When the surface reaction RhCl(CO)2(ads) + BH2(ads) → Rh(CO)2(ads) + BH2Cl(ads) on Rh(100) is calculated with optB88-vdW//rev-vdW-DF2 (remark: the same calculation in rev-vdW-DF2 missed its lab check; only an estimate, as no saddle converged; further bonds break past the saddle), the Ea relative to separately adsorbed reactants is 1.07 eV.
We ran harmonic transition-state theory on rev-vdW-DF2 on the reaction MoF6* → MoF5* + F* on Si-terminated Mo3Si(110) precovered with 7.4 Cl per nm² (1.35 nm² cell) (remark: this method missed its lab check on clean surfaces' barriers; the layer rearranges into a higher form than its reference, and a lower one may exist; any barrier to entering the layer is left out; may be too fast, as any rise to the separated fragments isn't counted) and found that its log10 of the reactive sticking probability at 300 °C, assuming no blocking by the layer is 0.0.
We ran B3LYP-D4/C-PCM on the intermediate formed during Sc–N scission of the ScN model cluster Sc(OH)F(H2O)-NHSc(OH)2(H2O) by aqueous HF (3 further explicit waters, etchant at 1 mol/L, a path on which the metal first binds the new group; at this point: with the bond whole and a new group other than water on the metal) and found that its d(Sc–N) for the bond to the leaving group is 2.186 Å.
When vacancy-mediated tin diffusion in tantalum(III) nitride (P-6m2) (on N's site, paired with a vacancy of N, rich limits set by the pure elements or spontaneous vacancies, ignoring other compounds) is calculated with RPBE on r2SCAN geometries (remark: the same calculation in r2SCAN missed its lab check; may not be converged with the cell's size; a structure wasn't relaxed in its final electronic state; diffusion in real samples may be far faster), the Ta-rich activation energy for diffusion via equilibrium vacancies is 5.84 eV and the N-rich activation energy for diffusion via equilibrium vacancies is 7.73 eV.
When a tungsten-for-indium substitution in cubic indium monophosphide (F-43m) (in its lowest form at each charge) is calculated with DD-r2SCAN, the donor level (+/0) above Ev is 1.24 eV, the pressure coefficient of the (+1/0) transition level relative to the valence band maximum is -16 meV/GPa and the rate of change with pressure of EC − ET for the (+1/0) level is 103 meV/GPa.
When the carbon–lithium complex (C_Si–Li_i) in quartz (silicon(IV) oxide) (P3221) (in its lowest form at each charge) is calculated with HSE06 (remark: the supercell may bias an open shell's anisotropy; not checked against measurements), the slope of the defect formation energy versus biaxial strain in the (001) plane (tensile positive) for charge state 0 is -26 meV/%, the dE_f/dε for uniaxial stress ∥ [100] (ε > 0 in tension, q = 0, min. over orientations) is -50 meV/% and the dE_f/dε for uniaxial stress ∥ [100] (ε > 0 in tension, q = 0, max. over orientations) is 15 meV/%.
We ran LAK on r2SCAN geometries on an O atom (bonded to 4 In; 3.37 Å from the defect) (the higher in coupling of 2 such) at an O vacancy (charge +2; the missing O was bonded to 2 In and 1 Zn; nearest metals In at 2.4 Å, Zn at 2.5 Å, In at 2.6 Å, In at 3.3 Å and In at 3.6 Å) in amorphous multicomponent oxide with In, Ga and Zn cations in a mole ratio of 10:1:1 (remark: such values missed their lab check; a learned potential made the glass; the structure isn't a minimum in HSE06; includes a lasting rearrangement of the glass) and found that its nuclear quadrupole coupling constant C_Q of ¹⁷O is 1.84 MHz.
When a single Ta atom adsorbed on Mo(211) is calculated with r2SCAN+rVV10 (remark: this method missed its lab check on metal adatoms; the slab's magnetism may be an artefact), the ΔE_ads from the free atom (negative = exothermic) is -7.558 eV.
We ran PBEsol on HSE06 geometries on a cobalt-for-gallium substitution in indium gallium zinc oxide (P2/m) (Ga and Zn ordered in rows, charge -1, spin 3/2, about Cs symmetry, nucleus: Ga with 5 O at 1.85 to 2.20 Å, 3.31 Å from the atom with the most spin, mean of 2 alike) (remark: the isotropic part lacks core polarization) and found that its ⁶⁹Ga isotropic hyperfine coupling is 9.92 MHz and its Ga-69 dipolar hyperfine constant A_dip (A∥ = A_iso + 2A_dip) is 0.70 MHz.
When RuCl2(CO)3 on Al-terminated RuAl(100) with 3.7 preadsorbed C2H5 per nm² (1.07 nm² cell) is calculated with RPBE//rev-vdW-DF2 (remark: the same calculation in rev-vdW-DF2 missed its lab check on clean surfaces; the layer rearranges into a higher form than its reference, and a lower one may exist), the E_ads (negative if bound) is -1.26 eV.
When initially clean MgO(100) after S-for-O substitution at 11.4 nm⁻² (1.41 nm² cell) is calculated with r2SCAN+rVV10 (remark: a rebuilt layer, which a real surface needn't reach; from a provisional projection; the slab may be too thin), the pre-modification mean ICOHP of the back bonds to O that survive, at surface Mg that becomes bonded to 1 added S is -1.41 eV and the final-state average ICOHP of the unbroken back bonds to O of surface Mg atoms having 1 added S neighbours is -1.41 eV.
When one Sb interstitial in carbon-doped oxide (SiCOH) with a methyl-to-Si ratio of 1/3 (charge +2, mean over cells' lowest sites) is calculated with r2SCAN (remark: the glass is a bond-switching model), the electrons lost by Sb according to Bader charge analysis is 1.34 e and the total magnetization is 1 Bohr magnetons.